Calculated properties

Formula & Space group & System & Theory & Remark & Thermoelectric power (TEP) at 900 K with doping of 1e+18 per cubic centimetre [μV K⁻¹] & Thermoelectric power (TEP) at 900 K with doping of 1e+19 per cubic centimetre [μV K⁻¹] & Thermoelectric power (TEP) at 900 K with doping of 1e+20 per cubic centimetre [μV K⁻¹] & Thermoelectric power (TEP) at 900 K with doping of 1e+21 per cubic centimetre [μV K⁻¹] \\
\hline
Ba2(NO3)(OH)3 & P-62m & electrons & r²SCAN + spin-orbit coupling & The electrons are so heavy that they may hop rather than move in bands, which the calculation assumes & -790 & -591 & -393 & -194 \\